Simulation summary

Crystal & Space group & System & Method & Remark & Cell spin magnetic moment [μ_B] & Highest spin magnetic moment among all atomic sites [μ_B] \\
\hline
beta-N₄Si₃ & P6₃/m, no. 176 & substitutional C impurity at the N site (site 1 of 2), doped with 3.12% carbon & DFT (PBE) & - & 1 & 0.227 \\
Al₃Ga₂InP₆ & Cm, no. 8 & neutral P vacancy (site 1 of 6), supercell of 36 atoms & DFT (PBEsol) & doubtful: the moment doesn't fit the electron count, so bands are partly filled on this k-mesh & 0.608 & 0.081 \\
Al₂As₃B & P3m1, no. 156 & neutral Al vacancy (site 2 of 2), supercell of 24 atoms & DFT (PBE) & doubtful: the moment doesn't fit the electron count, so bands are partly filled on this k-mesh & 0.833 & 0.197 \\
ordered Sc₀.₇₅In₀.₂₅N & I4/mmm, no. 139 & substitutional C impurity at the N site (next to 2 In and 4 Sc), doped with 6.25% carbon & DFT (r2SCAN) & doubtful & 0.219 & 0.050 \\
defect chalcopyrite Ga₂HgSe₄ & - & substitutional Bi impurity at the Se site, doped with 5% bismuth & DFT (PBEsol) & doubtful: the moment doesn't fit the electron count, so bands are partly filled on this k-mesh & 0.879 & 0.133 \\
MgZnO2 & P3m1 & Cu substituting for Zn (site 1 of 2), 1 in 8 & DFT (PBEsol) & - & 1.001 & 0.567 \\
tetragonal BaO₂ & - & substitutional F impurity at the O site, doped with 25% fluorine & DFT (PBE) & - & 0.998 & 0.652 \\
ScInSi2O7 & C2 & neutral Si vacancy, 33-atom cell & DFT (r2SCAN) & - & 4 & 1.000 \\